[r2SCAN meta-GGA] KRbS(100) surface [Pnma, orthorhombic], 12.2 Å film: E_vac − E_VBM = 2.62 eV
[r²SCAN+D3(BJ)] Ga3In5Se6Te2 [Cm, monoclinic], ultrathin sheet, 2 layers (remark: doubtful): E_vac − E_VBM = 5.69 eV
[r2SCAN meta-GGA] AsCs2F6Rb(110) surface [Fm-3m, cubic], 10.0 Å film: E_vac − E_VBM = 5.22 eV
[r2SCAN meta-GGA] CsLiMgS2(100) surface [I-4m2, tetragonal], 6.2 Å film: E_vac − E_VBM = 4.51 eV
[r²SCAN+D3(BJ)] Se10Sn4Ti [C2/m, monoclinic], ultrathin sheet, 1 layer: E_vac − E_VBM = 6.05 eV
[HSE06 hybrid DFT] Ge2Si [P-3m1], (10-10) surface, 13.7 Å film, hydrogen-capped: E_vac − E_VBM = 4.81 eV
[rVV10] α-ZrNCl [Pmmn], sheet, 3 layers: E_vac − E_VBM = 6.62 eV
[DFT (PBEsol)] F3InTl(010) surface [C2/m, monoclinic], 8.7 Å film: E_vac − E_VBM = 5.64 eV
[sX-LDA] RbAgS3, (001) film, about 10 Å thick (on the ordered crystal's own axes): E_vac − E_VBM = 5.18 eV
[r2SCAN meta-GGA] Al5As2P3(100) surface [C2, monoclinic], 13.2 Å film: E_vac − E_VBM = 5.26 eV
[HSE06 hybrid DFT] calcium ruthenium trioxide (CaRuO3) [R-3c, rhombohedral], (11-20) slab, 5.5 Å film (remark: doubtful: the run may have ended in a false, metastable or unconverged electronic or spin state): E_vac − E_VBM = 5.38 eV
[DFT-LDA] CaTiF6, (001) film, about 8 Å thick: E_vac − E_VBM = 9.85 eV
[DFT (PBEsol)] Al3Ga2InP6(100) surface [C2, monoclinic], 17.6 Å film: E_vac − E_VBM = 5.57 eV
[rev-vdW-DF2] Cd2HgS2Se [Imm2], (010) surface, 4.2 Å film: E_vac − E_VBM = 5.66 eV
[DFT-LDA] CaCl4Mn [P2/m, monoclinic], ultrathin sheet, 2 layers: E_vac − E_VBM = 6.81 eV
[r2SCAN meta-GGA] Al2BP3, film with its surfaces parallel to the (100) planes, about 7 Å thick (on the ordered crystal's own axes), with Sb for the outermost P: E_vac − E_VBM = 5.12 eV
[r2SCAN meta-GGA] GdLiO2(001) surface [Pnma, orthorhombic], 7.9 Å film: E_vac − E_VBM = 4.50 eV
[DFT-LDA] Ag3PTe4(100) surface [Pmn21, orthorhombic], 17.3 Å film: E_vac − E_VBM = 4.80 eV
[rev-vdW-DF2] Ag2CaSe4Si(100) surface [I222, orthorhombic], 14.1 Å film: E_vac − E_VBM = 5.17 eV
[HSE06 hybrid DFT] NbO4Rh(001) surface [P2/c, monoclinic], 12.8 Å film: E_vac − E_VBM = 6.85 eV
[r2SCAN meta-GGA] Pt2S3Se, ultrathin sheet: E_vac − E_VBM = 6.35 eV
[r2SCAN meta-GGA] SrCaTe4 [P4/nbm], (100) surface, 3.4 Å film: E_vac − E_VBM = 4.82 eV
[HSE06 hybrid DFT] BaHgAsF [P4/nmm], (100) surface, 4.4 Å film: E_vac − E_VBM = 4.07 eV
[HISS] BeCN2 [I-4m2], (100) surface, 8.9 Å film: E_vac − E_VBM = 7.32 eV